Calculated properties

According to GGA-PBEsol, orthorhombic CsGa2SnGe3Te2 (space group Amm2) has a net magnetization of 0.00 μB per atom.
According to r2SCAN+rVV10, Pb2Ru(CN)6 (space group P-3) has a net magnetization of 0.00 μB per atom.